Formula & Space group & Case & Theory & Result \\
\hline
NaMgSb & #129 & Si at the Sb position, sublattice concentration 1/16 & r2SCAN & substitution energy 2.33 eV \\
ScHf$_{3}$Pt$_{2}$ & - & (110)-oriented slab, slab thickness of about 8 Å, indexed in the ordered cell, Sc atoms nearest the surface replaced with Y & PBEsol & work function 3.15 eV \\